DFT results

crystal  symmetry  system  theory  remark  result
WAs2  C2/m  Nb substituting for W, 1 in 12  r²SCAN  -  density of states within about 0.4 eV of the Fermi level 0.391 states/eV per atom
Heusler MnFe2Al  Fm-3m, #225  -  OFR2  not the ground state  density of states within about 0.4 eV of the Fermi level 0.661 states/eV per atom; spin polarisation near the Fermi level 70.38 %; largest spin moment on one atom 2.197 μB
Mo3SnS6Se2  P3m1, #156  substitutional arsenic impurity at the sulfur site (AsS) (site 2 of 6), sublattice concentration 1/18  r²SCAN+rVV10  -  density of states within about 0.4 eV of the Fermi level 0.131 states/eV per atom
NpB12 (neptunium dodecaboride)  Fm-3m, #225  -  rMS-RPBEl  -  density of states within about 0.4 eV of the Fermi level 0.377 states/eV per atom; spin polarisation near the Fermi level 51.72 %; largest spin moment on one atom 2.948 μB
NbVSb4  Cm  -  r²SCAN  -  density of states within about 0.4 eV of the Fermi level 0.306 states/eV per atom
4H-Ag  P63/mmc  Bi substituting for Ag (site 1 of 2), 1 in 48  LDA  -  density of states within about 0.4 eV of the Fermi level 0.274 states/eV per atom
La2Zn3AlGe4  C222, #21  substitutional silicon impurity at the germanium site (SiGe) (site 1 of 3), sublattice concentration 1/12  GGA-PBEsol  -  density of states within about 0.4 eV of the Fermi level 0.433 states/eV per atom
tetragonal perovskite SRO  I4/mcm, #140  substitutional zirconium impurity at the ruthenium site (ZrRu), sublattice concentration 1/8  GGA-PBEsol  -  density of states within about 0.4 eV of the Fermi level 0.472 states/eV per atom; spin polarisation near the Fermi level -17.74 %; net spin moment of the cell 12.14 μB; largest spin moment on one atom 1.141 μB
rock-salt ScSe  Fm-3m  Re substituting for Sc, 1 in 16  GGA-PBEsol  -  density of states within about 0.4 eV of the Fermi level 0.558 states/eV per atom
BaAuIn2Ge  I4mm, #107  neutral indium monovacancy (VIn), 25-atom host supercell  r²SCAN  -  density of states within about 0.4 eV of the Fermi level 0.325 states/eV per atom
Ta2Si (ditantalum silicide)  I4/mcm, #140  -  r²SCAN  -  density of states within about 0.4 eV of the Fermi level 0.542 states/eV per atom
Hf12NiPd11Ga12  P3, #143  -  GGA-PBEsol  -  density of states within about 0.4 eV of the Fermi level 0.432 states/eV per atom
Zr2TaSe6  -  neutral tantalum on the zirconium site (TaZr) in a sheet, 36-atom host supercell  r²SCAN  -  density of states within about 0.4 eV of the Fermi level 0.387 states/eV per atom
Sc4AsTeSe3  Cm, #8  -  GGA-PBEsol  -  density of states within about 0.4 eV of the Fermi level 0.319 states/eV per atom; shear modulus (Hill average) 43.09 GPa; Young's modulus (Hill average) 105.5 GPa; highest zone-centre vibration of the computed cell 272.0 cm⁻¹; energy of mixing from Sc4AsSe4 and Sc4AsTe4 in the I4/m structure 20.32 meV/atom; Poisson's ratio (Hill average) 0.224
NbRu2Al  Fm-3m  Li substituting for Nb, 1 in 8  r²SCAN+SOC  -  density of states within about 0.4 eV of the Fermi level 0.412 states/eV per atom
NpSi2 (neptunium disilicide)  C2/c, #15  -  optPBE-vdW  -  density of states within about 0.4 eV of the Fermi level 1.675 states/eV per atom; largest spin moment on one atom 3.519 μB
CaZn2Al2  Cmme, #67  substitutional silicon impurity at the aluminum site (SiAl) (5-fold site), sublattice concentration 1/12  GGA-PBEsol  -  density of states within about 0.4 eV of the Fermi level 0.322 states/eV per atom
AuCu2  I4/mmm  Ag substituting for Au, 6.25% Ag  GGA-PBEsol  -  density of states within about 0.4 eV of the Fermi level 0.312 states/eV per atom
Si7C5Ge2  I-4m2, #119  substitutional bismuth impurity at the silicon site (BiSi) (site 4 of 4), doped with 14.3% bismuth  v2-sregTM  doubtful  density of states within about 0.4 eV of the Fermi level 0.256 states/eV per atom
AlBiS2  C2/m, #12  substitutional tin impurity at the aluminum site (SnAl), sublattice concentration 1/8  HSE  -  density of states within about 0.4 eV of the Fermi level 0.087 states/eV per atom
ordered InTe0.5Se0.5  R-3m, #166  -  LAK  -  density of states within about 0.4 eV of the Fermi level 0.436 states/eV per atom
Ca2Pt2Ga  P-1  -  r²SCAN+SOC  -  density of states within about 0.4 eV of the Fermi level 0.330 states/eV per atom
Ta3Ru2Al  P4/mmm, #123  -  r²SCAN+D3(BJ)  -  density of states within about 0.4 eV of the Fermi level 0.650 states/eV per atom
Ta2NbMoS8  Pmm2, #25  neutral sulfur monovacancy (VS) (next to 1 Nb and 2 Ta), 24-atom host supercell  SCAN+rVV10  -  density of states within about 0.4 eV of the Fermi level 0.383 states/eV per atom
LaRhSi2  P21/m, #11  neutral rhodium on the silicon site (RhSi) (3-fold site), 32-atom host supercell  r²SCAN  -  density of states within about 0.4 eV of the Fermi level 0.481 states/eV per atom
PdRh2S4  I41/amd, #141  -  r²SCAN+rVV10  -  density of states within about 0.4 eV of the Fermi level 0.572 states/eV per atom
V6MnIn  Pm-3, #200  neutral vanadium monovacancy (v_V), 32-atom host supercell  GGA-PBEsol  -  density of states within about 0.4 eV of the Fermi level 1.084 states/eV per atom
PtPd2Ag3  P-3m1  neutral Ag vacancy, 36-atom cell  HSE  -  density of states within about 0.4 eV of the Fermi level 0.484 states/eV per atom
MnFe4CoNi2  P2/m, #10  -  HSE  -  density of states within about 0.4 eV of the Fermi level 0.429 states/eV per atom; spin polarisation near the Fermi level -51.49 %; largest spin moment on one atom 3.588 μB
CuGa4Al  I4/mcm, #140  -  LDA  -  density of states within about 0.4 eV of the Fermi level 0.323 states/eV per atom
ScIr2Ga4  R-3m, #166  -  r²SCAN  -  density of states within about 0.4 eV of the Fermi level 0.424 states/eV per atom
Sc2NbZn  P4/mmm, #123  -  r²SCAN+SOC  doubtful: the average over energy may be far from the value at the Fermi level itself, and can even change the other way  density of states within about 0.4 eV of the Fermi level 0.835 states/eV per atom